| Crystal | Space group | Case | Functional | Mean distance from the Ge site to its 6 nearest neighbours [Å] |
|---|---|---|---|---|
| Ge5S2SeTe2 | C2/m | - | r²SCAN | 2.846 |
| Ge2Sn2SeTe3 | C2/m | - | r²SCAN | 3.014 |
| MgGeZnSe$_3$ | No. 156 | on the lattice of MgSnZnSe3 | r²SCAN | 2.873 |